Calculated properties

## wurtzite Al₀.₆₇Sc₀.₃₃N co-doped with Mg (4.17% of cation sites) and Ti (4.17% of cation sites), no applied stress, one quasirandom Al₂₈Sc₁₆Ti₂Mg₂N₄₈ supercell, single-domain homogeneous reversal by way of the h-BN-type structure
DFT (LDA) results
remark: the same calculation in r2SCAN+rVV10 missed its lab check; real films switch at far lower fields
theoretical intrinsic coercivity from the steepest slope of the polarization-reversal path, forward: 4.9 MV/cm
Ec,int from the path's maximum slope, backward direction: 4.1 MV/cm

## S-substituted NiAl(100) (Al-terminated, one Al → S, site depth 2.9 Å)
BEEF-vdW on rescaled rev-vdW-DF2 geometries results
remark: the same calculation in rev-vdW-DF2 missed its lab check on pure metals; the clean slab may be magnetic; run without spin, though it may be magnetic
ΔE for host + H₂S(g) → host with S replacing one Al + H₂(g) + Al(s): 2.17 eV

## uncoated rutile-phase TiO₂(110), ordered monolayer of the carboxylic acid C13H26O2 (R-COOH → RCOO* + H*, R = dodecyl, H* on a surface anion), coverage 2.61 molecules nm⁻², 1 per surface cell
optB88-vdW on rev-vdW-DF2 geometries results
remark: not checked against measurements; sensitive to the slab's thickness
energy of reaction per attached molecule starting from the unfunctionalised substrate and the gas (negative if downhill): -3.08 eV

## alpha-Ga₂O₃ [R3̄c], Be_{Ga} center
r²SCAN with HSE06 band edges results
remark: may be too deep; the carriers may be the host's own; a charge may not be stable; the host's gap may be too narrow; the carriers probably lie mostly on the host's atoms; this method missed its lab check
(+3/+2) triple donor level above the valence band: 0.38 eV
(+3/+2) triple donor level below the conduction band: 4.26 eV

## amorphous HfO2 with 6.7 F per nm², Cl atom (in Cl5Si2; bonded to Si, and to Hf of the surface) of reacted Si2Cl6 (split into Cl5FSi2 (with F from the slab, on Hf) and Cl (on Hf)), coverage 0.84 per nm²
r²SCAN ΔSCF on r²SCAN+rVV10 geometries results
remark: not checked against measurements; one small patch, and a learned potential made the glass; the surface is metastable, as it has a lower form; other products may be lower
ΔBE(Cl 2p3/2) vs. Cl bonded to Si in Si₂Cl₆(g): 0.05 eV
ΔBE_initial(Cl 2p3/2) vs. Cl bonded to Si in Si₂Cl₆(g): 1.09 eV
screening contribution to the Cl 2p3/2 binding energy shift with respect to Cl bound to Si in gaseous Si₂Cl₆: -1.04 eV

## a free-standing (010) film of 4 cation layers cut from polar orthorhombic (Pca21) Hf0.5Zr0.5O2, polar axis c, Hf and Zr in alternate planes, with 2 H2O taken up on each face per 27 Å² cell
one-shot HSE06 on r²SCAN+rVV10 orbitals and geometries results
remark: not checked against measurements; sensitive to the arrangement of H; the k-mesh can miss a band edge
average electron affinity (EA) of the top and bottom surfaces: 2.16 eV

## the reaction SiH3I* → SiH2I* + H* on Ni/Si-terminated NiSi(010) (axes b < a < c)
rev-vdW-DF2 results
remark: not checked against measurements
reaction energy for separately adsorbed reactants and products: -0.47 eV

## bare InAs(110), etch step CH3Cl(g) → CH3 (on 1 As) + Cl (on 1 In) (CH3Cl breaking its C-Cl bond), 1.57 nm² cell
r²SCAN+rVV10 results
difference in outward supercell dipole between the transition state and the starting surface (TS minus surface): -0.02 e Å
Δμ⊥ per cell (initial surface → adsorbed products, outward positive): -0.19 e Å

## clean (111) surface of palladium, Mo atom (in Cl4Mo; bonded to 4 Cl, and to 4 Pd of the surface) of the adsorbed product of the step MoCl5 → MoCl4* + Cl*, surface coverage 0.95 nm⁻²
RPBE ΔSCF on r²SCAN+rVV10 geometries results
remark: its lab check passed, but had no case like this; may be in another magnetic state; its calibration, in a metal, may not carry over; the product may have lower forms; less sure for a transition metal in a compound
Mo 3d5/2 core-level binding energy relative to EF (calibrated against one experimental peak): 228.55 eV

## cubic GaAs [F4̄3m], Ge on As's site at the As core of the perfect 60° dislocation, Burgers vector 1/2⟨110⟩, line along ⟨110⟩, glide plane (111), core structure: glide set, with a 5/7 ring and a single period, one defect per 16.0 Å of line
HSE06 on r²SCAN geometries results
remark: the same calculation in r2SCAN missed its lab check in Si; includes the potential of a charged line, which depends on the cell
segregation energy from the bulk (charge state -1) to the dislocation core (charge state +1), Fermi level at mid-gap, sign chosen so that positive means attraction: 0.76 eV
binding energy to the dislocation in charge state -1 (positive = attractive): 0.25 eV

## Ga vacancy with added H near the interface of Al₂O₃ on GaN(0001), in the GaN, 3.4 Å away from interface 1 with Al₂O₃, gallium face (0001)
HISS results
remark: one site in one model; a metastable level in HSE06; the same calculation in HSE06 missed its lab check
energy of the +1/0 transition level relative to the valence-band edge of GaN: 1.39 eV
energy of the 0/-1 transition level relative to the valence-band edge of GaN: 1.78 eV

## a-HfO₂ on a-InGaZn₄O₇, O vacancy with added 2 H (charge +4; 2.0 Å into the amorphous InGaZn4O7 from the interface; nearest its centre are H at 0.8 Å, O at 1.3 Å and O at 1.5 Å) in a stack
PBEsol on HSE06 geometries results
remark: atoms' shifts narrowly missed their lab check; one small model of the interface; includes a wider rearrangement of the stack; the passivant doesn't stay bonded at the defect
initial-state O 1s binding energy shift due to the defect, for a single atom 1.3 Å from the defect centre: 0.57 eV
initial-state O 1s binding energy shift due to the defect, for a single atom 1.5 Å from the defect centre: 1.49 eV
initial-state Zn 2p binding energy shift due to the defect, for a single atom 1.6 Å from the defect centre: 0.18 eV
initial-state O 1s binding energy shift due to the defect, for a single atom 2.4 Å from the defect centre: 0.48 eV
initial-state ΔBE(Zn 2p) due to the defect (single atom, lower ΔBE of 2 site types 2.5 Å from defect center): 0.30 eV
defect-induced initial-state Zn 2p binding-energy shift for one atom 2.5 Å from the defect center (higher-valued of 2 site types at that distance): 0.51 eV

## the gas-phase ligand exchange HfCl4 + BBr3 → HfBrCl3 + BBr2Cl
transition-state theory with Eckart tunneling on PW6B95-D3(BJ)//ωB97X-D3(BJ) results
remark: not checked against measurements
common logarithm of the high-pressure limiting rate coefficient in cm³ molecule⁻¹ s⁻¹ at 100 °C: -16.0
common logarithm of the high-pressure limiting rate coefficient in cm³ molecule⁻¹ s⁻¹ at 200 °C: -15.7
common logarithm of the high-pressure limiting rate coefficient in cm³ molecule⁻¹ s⁻¹ at 300 °C: -15.6
common logarithm of the high-pressure limiting rate coefficient in cm³ molecule⁻¹ s⁻¹ at 400 °C: -15.5

## reaction TaCp(NH)(CO)2* → TaCp(CO)2* + NH* on N-terminated ε-TaN(10-11)
harmonic transition-state theory on RPBE//rev-vdW-DF2 results
remark: the barrier may be far too high, as the path may not begin at the reactant's lowest pose; only an estimate, as no saddle converged
log₁₀ of the forward rate constant kf (s⁻¹) at 200 °C: 5.6
log₁₀ of the forward rate constant kf (s⁻¹) at 300 °C: 6.9
log₁₀ of the forward rate constant kf (s⁻¹) at 400 °C: 7.9

## rearranged bare monoclinic ZrO₂(001) after adsorption of 2.8 HBr/nm², surface unit cell of 1.07 nm²
r²SCAN+rVV10 results
remark: a rebuilt layer, which a real surface needn't reach
⟨q_Bader⟩ before modification, surface O sites taking up 1 added H: -1.25 e
mean net atomic charge (Bader) after modification, surface O with 1 added H neighbours: -1.31 e
mean interatomic distance, prior to modification, along the O–Zr back bonds that stay intact, for surface O binding 1 added H: 1.987 Å
average backbond length to Zr after the modification for surface O bound to 1 of the added H (intact backbonds only): 2.156 Å

## gaseous MnCp(CO)(CNMe)⁻, doublet, anion of: carbonyl(cyclopentadienyl)(methyl isocyanide)manganese
r²SCAN-D4//ωB97X-D3(BJ) results
remark: the quartet is spin-contaminated, so the true gap may differ much
ΔE_elec (quartet − doublet): 1.24 eV

## (0001) face of bare cobalt, ordered monolayer of the phosphonic acid C18H39O3P (R-PO(OH)2 → RPO3* + H2, R = octadecyl), coverage 3.81 molecules nm⁻², 1 per surface cell
rev-vdW-DF2 results
remark: not checked against measurements; uncertain by about 0.2 μB
adsorption-induced change in the spin magnetic moment of the ferromagnetic slab: 0.2 μB per molecule

## Ar at the (10-11)[1-210] symmetric tilt grain boundary in hcp Ru, one solute atom per 0.66 nm²
DFT-PBEsol results
remark: only its sign in r2SCAN was checked against measurements
free-surface minus interface segregation energy per solute atom (Rice-Wang, negative = embrittling), with the most stable site on either fracture surface: -7.88 eV

## α-quartz GeO₂ [P3₁21], Kᵢ center, using elemental reference phases for the atomic chemical potentials
rev-vdW-DF2 with HSE06 band edges results
remark: a lower state may be missing; not checked against measurements
defect formation energy E^f for a mid-gap Fermi level: -1.80 eV
favoured charge state with the Fermi energy at the middle of the band gap: 1 e

## pre-reactive complex for the oxidative addition reaction Ni(CO)₃ + H₂S → NiH(SH)(CO)₃ in the gas phase, spin singlet
PBE0-D3(BJ)//ωB97X-D3(BJ) results
remark: not checked against measurements
enthalpy at 298 K with respect to the infinitely separated reactants: -48.6 kJ mol⁻¹

## interfacial Cr in the Ru(0001)/Ti-TiN(111) coincidence interface (Ti-terminated TiN), one solute atom per 1.01 nm², with TiN strained 0.3% and 0.3% to fit a 16:13 surface-cell match at 13.9° rotation
RPBE results
remark: not checked against measurements; an idealized interface, with no sites tried inside the TiN
min E_seg vs. substitutional solute in bulk Ru (E_seg < 0: segregation favored): -0.07 eV

## wurtzite Al₀.₆₇Sc₀.₃₃N co-doped with Ca (8.33% of cation sites) and Ti (8.33% of cation sites), zero stress, one Al₂₄Sc₁₆Ti₄Ca₄N₄₈ special quasirandom structure (SQS)
r²SCAN+rVV10 results
remark: this method missed its lab check; functionals disagree widely
electromechanical coupling factor kt²: 28.2 %

## Si₂Cl₆ adsorbed on monolayer WSe₂ (freestanding), not dissociated, surface concentration 0.66E14 cm-2
r²SCAN+rVV10 results
remark: not checked against measurements
E_ads (negative for stable adsorption): -0.47 eV

## B-Nb2O5 [C2/c], Fe on Nb's site
DFT-r2SCAN results
number of unpaired electrons in the +3 charge state: 2
number of unpaired electrons in the 0 charge state: 3
number of unpaired electrons in the -2 charge state: 5
number of unpaired electrons in the -3 charge state: 4

## intermediate in the aqueous cleavage of the Si-O bond of Si(OH)3-OH by OH⁻, 4 further explicit waters, etchant at 1 mol/L, associative path; at this point: adduct
ωB97M-V/SMD//B3LYP-D4 results
Wiberg bond index of the Si–O bond to the leaving group: 0.65
IAO charge on the central Si atom: 1.86 e
intrinsic atomic orbital (IAO) charge of the departing oxygen: -0.90 e

## the aqueous cleavage of the Si-O bond of SiH2(GeH3)-OH (a cluster model of SiGe) by water, 3 further explicit waters, in pure water, associative path
DLPNO-CCSD(T)/CBS//B3LYP-D4 plus ωB97M-V/SMD solvation results
remark: this method missed its lab check; the change with temperature is unreliable
log10 k (Eyring, per bond, k in s⁻¹, 80 °C, pure water): -4.4
log10 k (Eyring, per bond, k in s⁻¹, 160 °C, pure water): -2.8

## gas-phase dissociative ionization e⁻ + CrO2H(NMe2) → CrO2(NMe2) + H⁺ + 2 e⁻
ωB97M-V//ωB97X-D3(BJ) results
remark: not checked against measurements; unsure, as CCSD(T) disagrees; the double hybrid and the other functionals disagree
Eth (thermochemical, 0 K): 15.69 eV

## zincblende CdS [F4̄3m], substitutional vanadium impurity at the Cd site
r²SCAN with HSE06 band edges results
remark: less sure for a partly filled d or f shell; this method missed its lab check
(+1/0) donor level above the valence band: 1.93 eV
(+1/0) donor level below the conduction band: 0.18 eV

## reaction Rh(Cp)* → Rh(cyclo[CCHCHCHCH])* + H* on Al/Rh-terminated RhAl(110) precovered with 3.0 Cl per nm², 1.01 nm² surface supercell
harmonic transition-state theory on RPBE//rev-vdW-DF2 results
log₁₀ of the forward rate constant kf (s⁻¹) at 200 °C: -3.0
log₁₀ of the forward rate constant kf (s⁻¹) at 300 °C: -0.3
log₁₀ of the forward rate constant kf (s⁻¹) at 400 °C: 1.6
base-10 logarithm of the per-site reverse rate constant in s⁻¹ at 300 °C and unit coverages: 6.8

## hydroxylated wz-ZnO(0001) at a bridging-OH density of 5.6 nm⁻², reaction O-H* + O-ZnMe* → (O)2Zn* + CH4 (later ligand exchange; following O-H* + ZnMe2 → O-ZnMe* + CH4; the grafted Zn is bonded to one O and one OH of the surface), 1.08 nm² surface cell
HSE06-D3(BJ)//r²SCAN+rVV10 results
remark: may be largely strain; the polar slab has an unscreened field
calculated thin-slab band gap with surface states for the product surface after any gaseous product has desorbed: 2.71 eV
slab HOMO energy vs. vacuum after reaction (any gas-phase product removed): -5.75 eV
lowest unoccupied energy level of the product slab with respect to vacuum, without any gaseous by-product: -3.04 eV

## amorphous mixed oxide of indium, gallium and zinc in the atomic proportions 2:1:3, O atom (bonded to 2 In and 1 Ga; 2.94 Å from the defect) at an O vacancy holding one H (charge -1; as H on metal; the missing O was bonded to 3 In and 1 Zn; nearest metals In at 2.0 Å, Zn at 2.4 Å, In at 2.4 Å, In at 2.5 Å and Zn at 2.9 Å)
LAK on r²SCAN geometries results
remark: such values missed their lab check; a learned potential made the glass; metals trap two of the electrons, and in HSE06 such forms are almost never as stable as charge +1; includes a lasting rearrangement of the glass
NQCC C_Q for ¹⁷O: 4.90 MHz

## the reaction Hf(HBr)NBr2* → HfNBr2* + HBr* on Hf/N-terminated HfN(100)
harmonic transition-state theory on r²SCAN+rVV10//rev-vdW-DF2 results
remark: the same calculation in rev-vdW-DF2 missed its lab check on barriers; freeing the products takes more than this barrier; a reactant or product has no intact minimum
log₁₀ of the forward rate constant kf (s⁻¹) at 200 °C: 11.4
log₁₀ of the forward rate constant kf (s⁻¹) at 300 °C: 11.6
log₁₀ of the forward rate constant kf (s⁻¹) at 400 °C: 11.7